Calculated properties

Q: What does r²SCAN give for CuInSi₂P₄ (I-4)?
A: The G is 55 GPa and the E-modulus is 139 GPa.

Task: estimate the r2SCANh result for Y₃Ta₉O₂₆F (P2₁/m).
Answer: mass density 8.03 g cm⁻³ and decomposition energy ΔE_d (compound minus competing phases) 20 meV/atom

Task: estimate the r²SCAN result for Ba₂Sc₂O₅ (Pc).
Answer: G 52 GPa and E-modulus 134 GPa

Task: estimate the r²SCAN result for Li₂Mo₃S₄ (R-3).
Answer: net spin moment 0.0 μB/atom

Q: What does HSE give for KLiCuPO4 (P1)?
A: The volume per atom is 14 Å3/atom.

Q: What does r²SCAN give for Al2TeO6 (Pbcn)?
A: The E_form is -2.3 eV per atom.

Q: What does r2SCAN+rVV10 give for InAlP2 (I-42d)?
A: The mass density is 3.72 g cm⁻³, the decomposition energy ΔE_d (compound minus competing phases) is -2 meV/atom and the cohesive energy (E_coh) is 3.91 eV per atom.

Q: What does HSE give for Ac₇ZnGa₃ThN₁₂ (P-1)?
A: The calculated bandgap is 2.8 eV.

Q: What does r2SCAN+rVV10 give for Ba₃Pd₂O₄Br₂ (I4/mmm)?
A: The bulk modulus K is 63 GPa.

Q: What does r²SCAN give for the (100) face of Mg₃Al₂N₄ (C2/c)?
A: The ionization energy is 3.6 eV.

Task: estimate the r²SCAN result for Ga₂AlTaSb₂O₁₂ (P2/c).
Answer: E_form -2.2 eV per atom

Q: What does r2SCAN+rVV10 give for Y₃HO₃ClF (P-3m1)?
A: The mass density is 4.48 g cm⁻³, the decomposition energy ΔE_d (compound minus competing phases) is 52 meV/atom and the cohesive energy (E_coh) is 6.29 eV per atom.

Q: What does r²SCAN give for Hf₄TlGaPbN₂ (P3m1)?
A: The G is 72 GPa and the E-modulus is 183 GPa.

Task: estimate the r²SCAN result for BaSc₃HfGeN₃ (Cmcm).
Answer: E_form -1.6 eV per atom

Q: What does the study of adsorption in HSE06 (starting from r2SCAN+rVV10's structures) give for the (100) face of Ag₃TaTe₂Se₂ (F-43m)?
A: The S adsorption energy (HSE06) is 0.97 eV.

Q: What does r²SCAN give for the (011) face of Sr₃ONF (Imm2) (remark: may be polar)?
A: The γ_surf is 0.8 J m⁻².